First-principles data

bare monoclinic-phase HfO₂ (1̄11) substrate, Cl atom (in Cl3Si; bonded to Si, and to Hf of the surface; one of 2 alike) of reacted SiCl4 (split into Cl3Si (on Hf and O) and Cl (on Hf)), adsorption density 0.76 nm⁻² / r2SCAN ΔSCF on r2SCAN+rVV10 geometries (remark: not checked against measurements; other products may be lower) / ΔEB(Cl 2p3/2) relative to Si-bonded Cl in SiCl₄ gas: -0.94 eV / initial-state contribution to the chlorine 2p3/2 chemical shift from chlorine bonded to silicon in SiCl₄ vapour: 0.37 eV / final-state term of ΔBE(Cl 2p3/2) vs. gas-phase SiCl₄ (reference Cl bonded to Si): -1.31 eV
clean α-Al₂O₃(0001), Cl atom (in Cl3Hf; bonded to Hf, and to Al of the surface; Cl-Hf 2.67 Å, Cl-surface Al 2.30 Å) of the adsorbed product of the step HfCl4 → HfCl3* + Cl*, adsorption density 0.73 nm⁻² / r2SCAN ΔSCF on r2SCAN+rVV10 geometries (remark: not checked against measurements; the product may have lower forms) / ΔEB(Cl 2p3/2) relative to Hf-bonded Cl in HfCl₄ gas: -1.94 eV / initial-state contribution to the chlorine 2p3/2 chemical shift from chlorine bonded to hafnium in HfCl₄ vapour: -1.10 eV / final-state term of ΔBE(Cl 2p3/2) vs. gas-phase HfCl₄ (reference Cl bonded to Hf): -0.84 eV
bare a-InGaZnO₄, Cl atom (bonded to Zr, and to In of the surface) of intact adsorbed ZrCl4, adsorption density 0.86 nm⁻² / HSE06 ΔSCF on r2SCAN+rVV10 geometries (remark: not checked against measurements; one small patch, and a learned potential made the glass) / ΔEB(Cl 2p3/2) relative to Zr-bonded Cl in ZrCl₄ gas: -1.20 eV
Ru(0001) slab with an ordered (2×2) overlayer of O adatoms in threefold hcp positions (¼ monolayer), Cl atom (bonded to 3 Ru of the surface; one of 2 alike) of reacted GeCl4 (split into Cl2Ge (on O and Ru) and 2 × Cl (on Ru)), adsorption density 0.99 nm⁻² / PBEsol ΔSCF on r2SCAN+rVV10 geometries (remark: not checked against measurements; other products may be lower) / BE(Cl 2p3/2) + Φ(adsorbate-free surface) − BE(Cl 2p3/2, Cl bonded to Ge in GeCl₄ gas): -2.61 eV
bare Ir(111) surface, Cl atom (in Cl2Si; bonded to Si, and to Ir of the surface) of reacted Si2Cl6 (split into Cl2Si (on Ir), Cl3Si (on Ir) and Cl (on Ir)), adsorption density 0.98 nm⁻² / r2SCAN ΔSCF on r2SCAN+rVV10 geometries (remark: not checked against measurements; other products may be lower) / BE(Cl 2p3/2) + Φ(adsorbate-free surface) − BE(Cl 2p3/2, Cl bonded to Si in Si₂Cl₆ gas): -2.15 eV / initial-state term of ΔEB(Cl 2p3/2) relative to Cl attached to Si in Si₂Cl₆ gas, after adding the work function Φ of the adsorbate-free surface: 0.68 eV / Cl 2p3/2 core-level shift minus its initial-state part, both relative to Cl bonded to Si in gas-phase Si₂Cl₆ and with the adsorbate-free surface work function added: -2.83 eV
clean β-Si₃N₄(101̄0) slab, Cl atom (in Cl2Hf; bonded to Hf, and to Si of the surface) of reacted HfCl4 (split into Cl2Hf (on N and Si) and 2 × Cl (on Si)), adsorption density 0.76 nm⁻² / r2SCAN ΔSCF on r2SCAN+rVV10 geometries (remark: not checked against measurements; other products may be lower) / ΔEB(Cl 2p3/2) relative to Hf-bonded Cl in HfCl₄ gas: 0.31 eV / initial-state contribution to the chlorine 2p3/2 chemical shift from chlorine bonded to hafnium in HfCl₄ vapour: 1.61 eV / final-state term of ΔBE(Cl 2p3/2) vs. gas-phase HfCl₄ (reference Cl bonded to Hf): -1.30 eV
bare Cu(111) surface, Cl atom (in Al2Cl5; bonded to 2 Al) of reacted Al2Cl6 (split into Al2Cl5 (on Cu) and Cl (on Cu)), adsorption density 1.14 nm⁻² / RPBE ΔSCF on r2SCAN+rVV10 geometries (remark: not checked against measurements; other products may be lower) / EB(Cl 2p3/2) + Φ(adsorbate-free surface) − EB(Cl 2p3/2 of Cl bonded to 2 Al in gas-phase Al₂Cl₆): -3.00 eV
α-cristobalite SiO₂(101) slab with single (Q3) silanols at a coverage of 4.9 nm⁻², Cl atom (in Cl3H2HfO3Sn; bonded to Hf; accepting an H bond from O; one of 3 alike) of the adsorbed product of the step Sn-O-H* + HfCl4 → Sn-O-HfCl3* + HCl (earlier: SnCl4 binds at O-H and loses Cl as HCl, then H2O replaces the grafted group's Cl with OH, releasing HCl (three times)), adsorption density 0.61 nm⁻² / HSE06 ΔSCF on r2SCAN+rVV10 geometries (remark: not checked against measurements; the product may have lower forms) / ΔEB(Cl 2p3/2) relative to Hf-bonded Cl in HfCl₄ gas: -1.29 eV